Compound	Symmetry	System	Functional	Result
Tm6Ni2Sn	Immm, no. 71	wavelength: 633, thickness: 10	DFT (PBEsol)	least plasma energy over polarisations 1.62 eV; ratio of the second-greatest to the greatest of the three principal plasma energies 0.94; reflectance at 633 nm 56 %; plasmonic quality −ε1/ε2 at 633 nm 0.17; lightness L* 78; redness a* 1
LaSc2S4	Cmcm	-	r2SCAN meta-GGA	least plasma energy over polarisations 1.53 eV; ratio of the second-greatest to the greatest of the three principal plasma energies 0.45; share of sunlight that a flat surface absorbs 73 %; transmittance of daylight through a film 10 nm thick 88 %; plasmonic quality −ε1/ε2 at 633 nm 0.00; reflectance at 633 nm 13 %
Sr4InO5	I4, no. 79	-	r2SCAN+rVV10	least plasma energy over polarisations 0.63 eV; ratio of the second-greatest to the greatest of the three principal plasma energies 0.21; share of sunlight that a flat surface absorbs 79 %; transmittance of daylight through a film 10 nm thick 94 %; plasmonic quality −ε1/ε2 at 633 nm 0.00; reflectance at 633 nm 11 %
In3S4	R-3m, no. 166	-	r2SCAN meta-GGA	least plasma energy over polarisations 1.08 eV; ratio of the second-greatest to the greatest of the three principal plasma energies 1; share of sunlight that a flat surface absorbs 62 %; transmittance of daylight through a film 10 nm thick 79 %; plasmonic quality −ε1/ε2 at 633 nm 0.00; reflectance at 633 nm 23 %
Sc5Zr4N10	C2/m	-	r2SCAN meta-GGA	least plasma energy over polarisations 2.34 eV; ratio of the second-greatest to the greatest of the three principal plasma energies 0.83; share of sunlight that a flat surface absorbs 70 %; transmittance of daylight through a film 10 nm thick 59 %; plasmonic quality −ε1/ε2 at 633 nm 0.00; reflectance at 633 nm 25 %
KSmB12	Fm-3m, no. 225	-	r2SCAN meta-GGA	least plasma energy over polarisations 1.88 eV; ratio of the second-greatest to the greatest of the three principal plasma energies 1; share of sunlight that a flat surface absorbs 72 %; transmittance of daylight through a film 10 nm thick 51 %; plasmonic quality −ε1/ε2 at 633 nm 0.00; reflectance at 633 nm 32 %
NaCd4O5	Immm, no. 71	-	r2SCAN+rVV10	least plasma energy over polarisations 1.22 eV; ratio of the second-greatest to the greatest of the three principal plasma energies 0.99; share of sunlight that a flat surface absorbs 65 %; transmittance of daylight through a film 10 nm thick 91 %; plasmonic quality −ε1/ε2 at 633 nm 0.00; reflectance at 633 nm 4 %
ordered Zr0.25Ti0.75N	Cmmm, no. 65	-	r2SCAN meta-GGA	least plasma energy over polarisations 7.12 eV; ratio of the second-greatest to the greatest of the three principal plasma energies 0.99; share of sunlight that a flat surface absorbs 22 %; transmittance of daylight through a film 200 nm thick 0.00 %; plasmonic quality −ε1/ε2 at 555 nm 2.49; reflectance at 555 nm 76 %
Cr5Se6S2	C2/m, no. 12	wavelength: 633, thickness: 10	r2SCAN meta-GGA	least plasma energy over polarisations 1.60 eV; ratio of the second-greatest to the greatest of the three principal plasma energies 0.94; reflectance at 633 nm 34 %; plasmonic quality −ε1/ε2 at 633 nm 0.00; lightness L* 65; redness a* 1
Zr2CuSb3	P-4m2, no. 115	wavelength: 830, thickness: 10	r2SCAN+rVV10	least plasma energy over polarisations 1.84 eV; ratio of the second-greatest to the greatest of the three principal plasma energies 1; reflectance at 830 nm 50 %; plasmonic quality −ε1/ε2 at 830 nm 0.00; lightness L* 71; redness a* 2
In3Te2Se2	C2/m, no. 12	wavelength: 633, thickness: 10	DFT (PBEsol)	least plasma energy over polarisations 2.75 eV; ratio of the second-greatest to the greatest of the three principal plasma energies 0.97; reflectance at 633 nm 36 %; plasmonic quality −ε1/ε2 at 633 nm 0.00; lightness L* 70; redness a* -2
Sc4Zn	C2/m, no. 12	wavelength: 633, thickness: 10	DFT (PBEsol)	least plasma energy over polarisations 2.05 eV; ratio of the second-greatest to the greatest of the three principal plasma energies 0.96; reflectance at 633 nm 57 %; plasmonic quality −ε1/ε2 at 633 nm 0.18; lightness L* 80; redness a* 0.00